Calculated properties

At the r2SCAN+rVV10 level, (dimethylamino)trimethylsilane (DMATMS) adsorbed on the bare InAs(110) surface (coverage 0.64 × 10¹⁴ cm⁻², molecular state) (remark: this method missed its lab check) shows an adsorption energy (negative if bound) of -1.12 eV.
At the DFT-r2SCAN level, Mo substituting for Cu at the (211) twin boundary in θ-CuAl2 (1.36 solute atoms per nm²) (remark: may include another fault beside the boundary) shows a shortest Mo-Cu distance of 2.51 Å, a shortest Mo-Al distance of 2.52 Å and an expansion normal to the boundary, relative to the clean one of 0.03 Å.
According to DFT-r2SCAN, an O atom (bonded to 1 Ga and 2 Zn; 3.56 Å from the defect) at an O vacancy (charge +2; the missing O was bonded to 2 Ga and 1 Zn; nearest metals Ga at 2.3 Å, Zn at 2.3 Å, Ga at 2.4 Å, Ga at 3.1 Å and Ga at 3.4 Å) in amorphous Ga-Zn oxide (Ga:Zn = 2:1) (remark: not checked against measurements; a learned potential made the glass; without the cell's charged background, about 0.2 eV higher per unit of positive charge; with the core hole its sign may differ) has an initial-state O 1s binding-energy shift (relative to its element's mean in the defect-free film) of -0.38 eV and an initial-state O 1s binding-energy shift (relative to the same atom without the defect) of 0.24 eV.
At the r2SCAN+rVV10 level, isolated Mo_ad on Pt(111) with a 1/4 ML N adlayer (remark: this method missed its lab check on metal adatoms; the program warned about an electronic state; the added element's arrangement is assumed; one such structure, met by chance) shows an adsorption energy from the free atom, once it has entered or rearranged the surface of -5.231 eV.